Computed values

With r2SCAN+rVV10, we obtain for Fr2KSbI6 in Fm-3m a K 3p orbital occupancy per atom of 6.0, an occupied K 3p band center relative to the valence band maximum of -13.05 eV, a Sb 5s orbital occupancy per atom of 2.0, an occupied Sb 5s band center relative to the valence band maximum of -7.81 eV, a Sb 5p orbital occupancy per atom of 2.4 and an I 5p orbital occupancy per atom of 5.5.

Calculations on C₂H₈CaO₆P₂ in No. 15 with r2SCAN+rVV10 yield an electron effective mass along b of 0.56 m_0, an effective electron mass at 3° to the c direction of 0.58 m_0 and an electron effective mass m* along a direction tilted 3° from the reciprocal axis a* of 0.64 m_0.

With r²SCAN, we obtain for La₂ScAlO in No. 123 a L* of 78, a colour parameter a* of -1, a yellowness (b*) of -2 and a colour coordinate C* (CIELAB) of 2.

With r²SCAN, we obtain for ScMn₂Ga₅ in No. 139 an incompressibility of 88 GPa.

With r²SCAN, we obtain for Sr₂MnPd₃As₄ in No. 115 a Mn 3d orbital occupancy per atom of 5.5, a band center ε_3d − E_F of occupied Mn states of -3.37 eV, a Pd 4d orbital occupancy per atom of 9.3, a band center ε_4d − E_F of occupied Pd states of -3.38 eV, an As 4s orbital occupancy per atom of 1.7 and a band center ε_4s − E_F of occupied As states of -11.24 eV.

With r²SCAN, we obtain for ullmannite-type BiIrSe a shortest Ir–Se distance of 2.57 Å and a shortest Bi–Ir distance of 2.70 Å.

Calculations on Hg₂TaBr₅ in No. 107 with HSE yield a computed smallest direct band-gap energy E_g,dir of 0.15 eV, a computed band gap with SOC of 0.10 eV and a computed minimum direct band gap with spin-orbit coupling of 0.12 eV.

With r²SCAN, we obtain for BaMgPt in No. 62 a Mg quadrupolar coupling constant C_Q (absolute value) of 4.39 MHz and a highest Mg NQR frequency of 1.31 MHz.

Calculations on Rb₂K₂ZnSb₂ in No. 166 with r2SCAN+rVV10 yield a Pugh's ductility index (B/G) of 2.17, a longitudinal sound velocity v_L of 2.69 km/s, a v_t of 1.44 km/s, an average speed of sound of 1.61 km/s, a Debye temperature of 136 K and a κ_L,min of 0.25 W/m-K.

With r2SCAN+rVV10, we obtain for In₂(N₂H₆)F₈·2H₂O in No. 2 an electron DOS mass m_de of 0.64 m_0, an effective conduction band density of states (300 K) of 1.3e+19 cm^-3, an energy separation to the next conduction band of 2.38 eV, a m_h* of 9.5 m_0, a m_dh* of 11 m_0 and an effective density of states at the valence band edge at 300 K of 9e+20 cm^-3.

Calculations on Ba₃Sr₂Pd in No. 71 with r²SCAN yield a single-crystal elastic constant C44 of 8.7 GPa, a single-crystal elastic constant C55 of 2.8 GPa and a single-crystal elastic constant C66 of 9.1 GPa.

Calculations on Pt₂TaGa in No. 194 with r²SCAN yield an average volume per atom of 16 Å³ per atom.

Calculations on Sn₂TeS₆ in No. 162 with r2SCAN+rVV10 yield a shortest Sn–S distance of 2.58 Å and a shortest Te–S distance of 2.67 Å.

Calculations on BaScIn₂ in No. 123 with r²SCAN yield a formation energy from the elements of -0.5 eV/atom.

With r2SCAN+U+rVV10, we obtain for Mn₄SiO₄(TeO₃)Cl₂ in No. 11 an electron effective mass of 5.80 m_0.

With r²SCAN, we obtain for Ca₄Ta₂O₉ in No. 60 a computed band gap E_g of 5.1 eV.